[DD-r2SCAN] zinc-blende SiGe [F-43m], interstitial H next to interstitial O, an ordered alloy, net spin 0 μB at charge +1 and 1 μB at charge 0, in a metastable form at charge 0 (remark: one charge is never the lowest (negative U); depends on the cell's size; from an extrapolated curve; such barriers missed their lab check, and real ones can be far lower): Eb,n (classical, CC diagram, q = +1 before capture) = 0.03 eV
[harmonic transition-state theory on RPBE//rev-vdW-DF2] SiI2CH2CHCH2(ads) → SiICH2CHCH2(ads) + I(ads) on CoSi2(110) with mixed Co/Si termination (remark: the surface itself rearranges): log10 of the reverse rate constant in s⁻¹ at 300 °C, per site at unit coverages = 10.3
[harmonic transition-state theory on optB88-vdW//rev-vdW-DF2] (CH3)2NNH2* → CH3N(CH2)NH2* + H* on Ru(0001) precovered with 9.8 O/nm², slab cell with a surface area of 1.02 nm² (remark: the same calculation in rev-vdW-DF2 missed its lab check on clean surfaces' barriers; any barrier to entering the layer is left out; may be too fast, as any rise to the separated fragments isn't counted): base-10 logarithm of the reaction probability per incident gas molecule at 300 °C, if not blocked by the layer = 0.0
[RPBE] TaAl3 [I4/mmm, #139], D022 structure, [111] tensile loading, all other stress components relaxed to zero (remark: past the first instability in r2SCAN): true tensile stress σ at ε = 30% = 18.6 GPa